Computed values

Q: What does optB88-vdW//r2SCAN+rVV10 give for the reaction [C2H3O2]* + MoF6 → F* + [C2H3O2]MoF5* at a full inhibitor layer of acetic acid (bound by AcOH → C2H3O2* + ½ H2; 5.6 per nm²) on bare TiN(100) (1.78 nm² cell) (remark: not checked against measurements; from a constrained structure, not a true saddle)?
A: The energy of the transition state with respect to the separated reactants is -0.81 eV.

Task: estimate the optB88-vdW//r2SCAN+rVV10 result for the reaction [C5H7O2]* + Ru(tmm)(CO)3 → [C5H7O2]Ru(tmm)(CO)2* + CO (Ru(tmm)(CO)3 = tricarbonyl(trimethylenemethane)ruthenium) at a full inhibitor layer of acetylacetone (enol) (bound by Hacac → C5H7O2* + ½ H2; 2.4 per nm²) on bare Pt(111) (1.67 nm² cell) (remark: not checked against measurements; an unconfirmed saddle).
Answer: energy of the transition state with respect to the separated reactants 0.98 eV and activation barrier from the adsorbed state 1.78 eV

Q: What does rev-vdW-DF2//r2SCAN+rVV10 give for the reaction Hf(MeCp)2Me(OMe) → Hf(MeCp)2(OMe)* + Me* (Hf(MeCp)2Me(OMe) = methoxo(methyl)bis(methylcyclopentadienyl)hafnium) at a full inhibitor layer of 3-hexyne (bound by hexyne → C6H9* + ½ H2; 3.2 per nm²), less one molecule per cell, on clean (0001) surface of ruthenium (1.57 nm² of surface per supercell) (remark: not checked against measurements; an unconfirmed saddle)?
A: The energy of the transition state with respect to the separated reactants is 1.22 eV, the activation barrier from the adsorbed state is 1.73 eV and the ΔE_TS, inhibited minus uninhibited surface, each at its best site is 2.42 eV.

Task: estimate the optB88-vdW//r2SCAN+rVV10 result for the reaction [C2H2N3]* + MoCl5 → Cl* + [C2H2N3]MoCl4 at a full inhibitor layer of 1,2,4-triazole (bound by triazole + NH2* → C2H2N3* + NH3; 3.4 per nm²), less one molecule per cell, on amorphous Si3N4 with 4.3 NH2 and 4.3 NH per nm² (1.16 nm² cell) (remark: not checked against measurements; its edge-sharing tetrahedra may be unusually reactive; one patch of a glass that a learned potential made; the slab has a lower form).
Answer: energy of the transition state with respect to the separated reactants 0.23 eV, activation barrier from the adsorbed state 1.89 eV, reaction energy before product desorption, relative to the separated reactants -0.63 eV and reaction energy including product desorption, relative to the separated reactants 0.30 eV

Task: estimate the optB88-vdW//r2SCAN+rVV10 result for the reaction O-H* + MoO2Cl2 → O-MoO2Cl* + HCl at a full inhibitor layer of pyridine (bound by pyridine → pyridine*; 2.1 per nm²) on OH-terminated amorphous SiO2 (4.1 OH nm⁻²) (1.45 nm² of surface per supercell) (remark: not checked against measurements; one patch of a glass that a learned potential made; the slab has a lower form).
Answer: energy of the transition state with respect to the separated reactants -0.24 eV, activation barrier from the adsorbed state 0.93 eV, reaction energy before product desorption, relative to the separated reactants -0.30 eV and reaction energy including product desorption, relative to the separated reactants -0.15 eV

Task: estimate the r2SCAN+rVV10 result for the reaction Si-C + NH3 → Si-NH2 + H-C of one molecule with one Si-C bond in silicon oxycarbide (amorphous, 9 at% C, 0 at% H, model formula Si42C10O64) (lowest obtained in a survey of bonds of the same type) (remark: barely checked against measurements; the glass is a bond-switching model; probably about 0.2 eV too low, to judge by coupled cluster on molecules).
Answer: saddle-point energy (isolated molecule + pristine glass taken as zero) 0.21 eV

Q: What does optB88-vdW//r2SCAN+rVV10 give for the reaction [C5H14NSi]* + Ru(EtCp)2 → EtCp* + [C5H14NSi]Ru(EtCp)* (Ru(EtCp)2 = bis(ethylcyclopentadienyl)ruthenium) at a full inhibitor layer of (dimethylamino)trimethylsilane (bound by SiMe3(NMe2) → SiC5H14N* + ½ H2; 2.0 per nm²), less one molecule per cell, on clean (0001) surface of cobalt (1.47 nm² of surface per supercell) (remark: not checked against measurements; from a constrained structure, not a true saddle)?
A: The energy of the transition state with respect to the separated reactants is 2.67 eV and the activation barrier from the adsorbed state is 4.17 eV.

Q: What does r2SCAN+rVV10 give for the reaction [C5H7O2]* + Hf(OtBu)4 → OtBu* + [C5H7O2]Hf(OtBu)3* (Hf(OtBu)4 = tetrakis(tert-butoxo)hafnium) at a full inhibitor layer of acetylacetone (enol) (bound by Hacac → C5H7O2* + ½ H2; 2.7 per nm²) on bare W(110) (1.48 nm² cell) (remark: not checked against measurements; from a constrained structure, not a true saddle)?
A: The energy of the transition state with respect to the separated reactants is 4.70 eV and the activation barrier from the adsorbed state is 5.58 eV.